Simulation summary

crystal	symmetry	theory	result
InSc3Sn2	C2/c, monoclinic	r2SCAN	colour CIELAB (L*) 79; colour CIELAB (a*) -1; colour CIELAB (b*) 0.00; colour CIELAB (C*) 1
Al2B28Mg	Cm, monoclinic	r2SCAN	electrons per atom (filled shells, Al 3p) 1.3; band centre from the valence band top (filled shells, Al 3p) -7.61 eV; electrons per atom (filled shells, B 2p) 2.4; band centre from the valence band top (filled shells, B 2p) -5.15 eV
Ga5Ir6Mg	Cmmm, orthorhombic	r2SCAN	resistivity times mean free path along worst axis 25.0 ×10⁻¹⁶ Ω m²
As2Ir2Ra	I4/mmm, tetragonal	HSE06	theoretical band gap 0.00 eV
Bi10Mo3O24	C2	GW (G0W0 from r²SCAN)	theoretical least direct gap 4.26 eV; quasiparticle weight at valence top 0.76; quasiparticle weight at conduction bottom 0.79; theoretical band gap with spin-orbit coupling 4.13 eV; theoretical least direct gap with spin-orbit coupling 4.14 eV
Ca2ZrTiSi2O10	P-1	r2SCAN	quadrupole coupling size (Zr) 40.8 MHz; highest NQR line (Zr) 12.0 MHz; field gradient Vzz (Ti) -11.7 ×10²¹ V/m²; field gradient's asymmetry (Ti) 0.13; quadrupole coupling size (Ti) 70.1 MHz; highest NQR line (Ti) 15.0 MHz
O6PtRuSr2	C2/m, monoclinic	r2SCAN	field gradient Vzz (Sr) -6.24 ×10²¹ V/m²; field gradient's asymmetry (Sr) 0.51; quadrupole coupling size (Sr) 46.0 MHz; highest NQR line (Sr) 7.50 MHz; field gradient Vzz (Ru) -15.6 ×10²¹ V/m²; field gradient's asymmetry (Ru) 0.14
GeLaOZn	P4/nmm, tetragonal	r2SCAN	theoretical band gap 0.00 eV
AgBaF7Zr	Pnma, orthorhombic	r2SCAN	electron mass (along b) 0.66 m_e; electron mass (along c) 0.75 m_e; electron mass (along a) 0.79 m_e
AcK3O9Pu2	P3m1, trigonal	r2SCAN	effective density of valence states at 300 K 1.2e+21 per cm³; distance to the next valence band of its spin 0.01 eV; distance to the valence top of the other spin 0.99 eV
CaGaIn5	P4/mmm, tetragonal	r2SCAN	reflectance (450 nm) 74 %; reflectance (550 nm) 72 %; reflectance (633 nm) 75 %; reflectance (650 nm) 75 %
PdRe3	P63/mmc, hexagonal	r2SCAN	reflectance (450 nm) 60 %; reflectance (550 nm) 61 %; reflectance (633 nm) 58 %; reflectance (650 nm) 58 %
C17H14N2O2	P-1, triclinic	r²SCAN+rVV10	electron density of states mass 9.8 m_e; effective density of conduction states at 300 K 7.7e+20 per cm³; distance to the next conduction band 0.07 eV; hole mass 14 m_e; hole density of states mass 12 m_e; effective density of valence states at 300 K 1.1e+21 per cm³
STeZr	C2/m, monoclinic	r²SCAN+rVV10	electrons per atom (filled shells, Zr 4d) 2.7; electrons per atom (filled shells, Te 5s) 1.8; band centre from the Fermi level (filled shells, Te 5s) -10.97 eV; electrons per atom (filled shells, Te 5p) 4.4; band centre from the Fermi level (filled shells, Te 5p) -2.40 eV; electrons per atom (filled shells, S 3p) 4.6
cesium hexafluorobismuthate	R-3, rhombohedral	r2SCAN	gap slope with pressure -31.1 meV/GPa; theoretical gap slope with log volume 0.45 eV; theoretical least direct gap slope with log volume -0.98 eV; hydrostatic bulk modulus 14.4 GPa
InLa2P3Pd4	P-4m2, tetragonal	r2SCAN	absorption of a small sphere in water (400 to 700 nm) 17 μm²/μm³; absorption of a small sphere in water (700 to 1350 nm) 7.8 μm²/μm³